DFT results

[HISS] P_Si near the SiO2/Si(001) interface, 2.7 Å into the Si from interface 1 (remark: one site in one model; shallow levels aren't counted; includes a wider rearrangement of the stack): stable charge state q for E_F = E_V (Si) = 1 e, most stable charge state for a Fermi level at the Si conduction-band edge = 0.00 e
[HISS] S-treated OSi2≡Si dangling bond near the interface of the HfO2/SiO2 bilayer on Si(001), 0.5 Å into the Si from interface 4, the lower (001) face of Si against SiO2 (remark: one site in one model; shallow levels aren't counted; a lower structure may be missing; the passivant also bonds to other atoms; its rebonding leaves an atom further out short of a bond; its depth differs with its charge): stable charge state q for E_F = E_V (Si) = 1 e, most stable charge state for a Fermi level at the Si conduction-band edge = -1 e